{"compound": "YNi2Cu3", "space_group": "P6/mmm", "method": "DFT (r2SCAN)", "mean atoms-in-molecules (AIM) basin volume for Y [Å3]": 14.7, "mean atoms-in-molecules (AIM) basin volume for Ni [Å3]": 13.5, "mean atoms-in-molecules (AIM) basin volume for Cu [Å3]": 13.9}
{"compound": "CaLaMg14", "space_group": "P-6m2", "method": "DFT (r2SCAN)", "mean atoms-in-molecules (AIM) basin volume for Ca [Å3]": 16.6, "mean atoms-in-molecules (AIM) basin volume for La [Å3]": 45.2, "mean atoms-in-molecules (AIM) basin volume for Mg [Å3]": 24.4}